Computed values

Within r²SCAN+rVV10 on rescaled rev-vdW-DF2 geometries, the Ti₅Si₃(0001) slab with one S atom substituted at the Si site 2.6 Å below its Si/Ti-terminated surface (remark: the same calculation in rev-vdW-DF2 missed its lab check on pure metals; the slab may have a lower magnetic state) is found to have an E_f(S_Si) referenced to H₂S(g) − H₂(g) and solid Si of -0.74 eV.
Within RPBE on rescaled rev-vdW-DF2 geometries, Si-terminated tetragonal WSi₂(112) with one W atom 5.1 Å below the surface replaced by Nb (remark: the same calculation in rev-vdW-DF2 missed its lab check on pure metals) is found to have a substitution energy E_sub (Nb on the W site, elemental solid reference states) of -0.32 eV.
Mo(321) (stepped surface) with Zr on one top-plane Mo site was studied in BEEF-vdW on rescaled rev-vdW-DF2 geometries (remark: the same calculation in rev-vdW-DF2 missed its lab check on pure metals), where its substitution energy E_sub (Zr on the Mo site, elemental solid reference states) equals -1.01 eV and its E_segr from a like site at 4.0 Å depth to this site (negative if exothermic) equals -0.82 eV.
Within BEEF-vdW on rescaled rev-vdW-DF2 geometries, Zn-for-Si substitution at one site 0.3 Å below the Si-terminated C49-TiSi₂(021) surface (a < c < b setting) (remark: the same calculation in rev-vdW-DF2 missed its lab check on pure metals; the real surface would probably be partly covered by its own adatoms) is found to have a substitution energy E_sub (Zn on the Si site, elemental solid reference states) of 0.33 eV and an E_segr from a like site at 5.1 Å depth to this site (negative if exothermic) of -0.25 eV.
B substituting for one Ti atom at a depth of 0.4 Å in Si/Ti-terminated TiSi(210) (axes labelled so that b < c < a, relaxed B sits off its lattice site) was studied in rev-vdW-DF2 (remark: this method missed its lab check on pure metals), where its substitution energy of B for Ti (B referenced to gas-phase BH₃ minus 3/2 H₂, Ti to solid Ti) equals 1.23 eV and its E_segr from a like site at 5.1 Å depth to this site (negative if exothermic) equals -1.43 eV.